DFT results

At the DFT (r2SCAN) level, Li2ZnGeSe4 [Pc] (at 300 K) shows a frequency below which heat is carried in 100 nm grains (50%) of 41 cm-1 and a frequency below which heat is carried in 100 nm grains (90%) of 85 cm-1.
According to DFT (r2SCAN), AgO7Si2Zr [C2] has a vibrational free energy (50 K) of 82 meV/atom, a vibrational free energy (100 K) of 80 meV/atom, a vibrational free energy (200 K) of 71 meV/atom, a vibrational free energy (298 K) of 55 meV/atom, a vibrational free energy (600 K) of -26 meV/atom and a vibrational free energy (1000 K) of -186 meV/atom.
At the r²SCAN+U level, CoIn2SnO6 (cobalt indium tin oxide) [R3] (T = 600 K) shows a median free path (heat carriers) of 34 nm, a median speed (heat carriers) of 3.0 km/s and a median lifetime (heat carriers) of 8.7 ps.
According to DFT (r2SCAN), Sr2Ni2ZrS5 (strontium nickel zirconium sulfide) [C2/m] has a vibrational free energy (50 K) of 34 meV/atom, a vibrational free energy (100 K) of 30 meV/atom, a vibrational free energy (200 K) of 13 meV/atom, a vibrational free energy (298 K) of -16 meV/atom, a vibrational free energy (600 K) of -144 meV/atom and a vibrational free energy (1000 K) of -374 meV/atom.
At the DFT (r2SCAN) level, ZnAl10O16 [R3m] shows a mean on site force constant (Zn) of 215 N/m, a mean on site force constant (Al) of 367 N/m and a mean on site force constant (O) of 299 N/m.
At the DFT (r2SCAN) level, wurtzite GaP [P6_3mc] (T = 300 K) shows a frequency below which heat is carried in 100 nm grains (50%) of 100 cm-1 and a frequency below which heat is carried in 100 nm grains (90%) of 180 cm-1.
According to DFT (r2SCAN), CoCuGeS4 [Imma] has a strongest infrared line of 221 cm-1, a strongest infrared line's intensity of 179 km/mol, a total infrared intensity of 1033 km/mol and a highest polar longitudinal frequency of 417 cm-1.
According to DFT (r2SCAN), Gd2WO6 [P2/c] has a rms displacement at 298 K (O, a) of 0.081 Å, a rms displacement at 298 K (O, b) of 0.080 Å and a rms displacement at 298 K (O, c) of 0.077 Å.
According to r²SCAN + spin-orbit coupling, hole carriers in cubic O3PbTi has a Seebeck coefficient at 900 K (doping 1e+18 per cm³) of 660 μV/K, a Seebeck coefficient at 900 K (doping 1e+19 per cm³) of 462 μV/K, a Seebeck coefficient at 900 K (doping 1e+20 per cm³) of 270 μV/K and a Seebeck coefficient at 900 K (doping 1e+21 per cm³) of 124 μV/K.
At the r²SCAN + spin-orbit coupling level, BiCuMo2O8 (bismuth copper molybdenum oxide) [P1] (remark: The undoped crystal's own electrons and holes change the coefficient by 10 μV/K or more up to 10¹⁸ per cm³ at 600 K and up to 10²⁰ at 900 K, and the second set's often at heavier doping and lower temperature too. Those values, of which some even have their sign reversed, hang on the gap, and on giving electrons and holes the same relaxation time. r2SCAN usually makes a gap too narrow. HSE06 gives these bands a gap of 1.65 eV; The holes are so heavy that they may hop rather than move in bands, which the calculation assumes) shows a undoped Seebeck coefficient with scattering by density of states (600 K) of -615 μV/K and a undoped Seebeck coefficient with scattering by density of states (900 K) of -407 μV/K.
According to DFT (r2SCAN), HoAuSn [F-43m] has a vibrational free energy (50 K) of 20 meV/atom, a vibrational free energy (100 K) of 13 meV/atom, a vibrational free energy (200 K) of -14 meV/atom, a vibrational free energy (298 K) of -52 meV/atom, a vibrational free energy (600 K) of -216 meV/atom and a vibrational free energy (1000 K) of -492 meV/atom.
At the PBEsol+U level, Ba5Ir2O10 [C2221] shows an elastic constant (C44) of 33.4 GPa, an elastic constant (C55) of 36.1 GPa and an elastic constant (C66) of 29.2 GPa.
At the HSE06 + spin-orbit coupling level, conduction electrons in HfZrO4 (hafnium zirconium oxide) [I4_1md] shows a highest power factor over relaxation time (300 K) of 45 ×10¹⁰ W/(m K² s), a highest power factor over relaxation time (600 K) of 91 ×10¹⁰ W/(m K² s) and a highest power factor over relaxation time (900 K) of 110 ×10¹⁰ W/(m K² s).
According to r²SCAN+rVV10, Ba2SrS3 (barium strontium sulfide) [P-3m1] has an isochoric specific heat at 298 K of 0.312 J/(g K).
According to DFT (r2SCAN), Pb5Zr3Ti2O15 (lead zirconium titanium oxide) [Cmm2] has a mean electronic permittivity of 5.76.
At the HSE06 + spin-orbit coupling level, AgCuSiTe4Zn [I-4] shows a undoped conductivity over relaxation time (600 K) of 0.0016 ×10¹⁸ per Ω m s and a undoped conductivity over relaxation time (900 K) of 0.042 ×10¹⁸ per Ω m s.